Crystal; Symmetry; Method; Result
monoclinic Bi3LaSe6; P21/m, No. 11; r2SCAN+rVV10; "mean Bader basin volume (La) 21.7 Å³; mean Bader basin volume (Bi) 24.4 Å³; mean Bader basin volume (Se) 32.9 Å³"
tetragonal Ra2H2Te; I4/mmm, No. 139; r2SCAN+rVV10; formation energy -1.1 eV per atom
trigonal LaSrCsBr6; P-31c, No. 163; r2SCAN+rVV10; "electrons per atom (filled shells, Cs 5p) 6.0; band centre from the valence band top (filled shells, Cs 5p) -6.05 eV; electrons per atom (filled shells, La 5d) 1.6; electrons per atom (filled shells, La 4f) 0.2; band centre from the valence band top (filled shells, La 4f) -0.40 eV; electrons per atom (filled shells, Br 4p) 5.6"
monoclinic YPb2SbO6; C2/m, No. 12; r2SCAN; "field gradient Vzz (Pb) -5.59 ×10²¹ V/m²; field gradient's asymmetry (Pb) 0.71; field gradient Vzz (Y) -3.62 ×10²¹ V/m²; field gradient's asymmetry (Y) 0.71; field gradient Vzz (Sb) -4.73 ×10²¹ V/m²; field gradient's asymmetry (Sb) 0.18"
triclinic C26H22Bi2Br6S4; P-1, No. 2; r2SCAN shifted to the HSE06 gap with spin–orbit coupling; "refractive index at long wavelengths 2.18; electronic permittivity 4.74; refractive index at 589 nm 2.56; birefringence at long wavelengths 0.593; birefringence at 589 nm 1.087; onset of direct absorption at 1 per μm 2.21 eV"
orthorhombic Rh5MnB2; Immm, No. 71; r2SCAN; net magnetic moment 0.0 μB per atom
monoclinic In3BiSe6; P21/m, No. 11; r2SCAN+rVV10; mean electron effective mass 0.35 electron masses
C10H18CaCl2F2N2O4; P21; r2SCAN+rVV10; "electrons per atom (filled shells, C 2p) 2.6; band centre from the valence band top (filled shells, C 2p) -4.68 eV; electrons per atom (filled shells, O 2p) 4.9; band centre from the valence band top (filled shells, O 2p) -3.25 eV; electrons per atom (filled shells, N 2p) 3.7; band centre from the valence band top (filled shells, N 2p) -4.74 eV"
monoclinic CeKRb2Cl6; P21/c, No. 14; r2SCAN+U; "nearest neighbours (Ce–Cl) 2.76 Å; nearest neighbours (K–Cl) 3.08 Å; nearest neighbours (Rb–Cl) 3.29 Å"
rhombohedral Zn8ScY3; R3m, No. 160; r2SCAN; field gradient Vzz (Sc) -0.04 ×10²¹ V/m²
triclinic C18H30Ag6N4O18S2; P-1, No. 2; r2SCAN+rVV10; "energy above hull 190 meV/atom; cohesive energy 4.45 eV/atom; density 2.91 g/cm³"
rhombohedral GaY2Se; R-3m, No. 166; r2SCAN; formation energy -1.4 eV per atom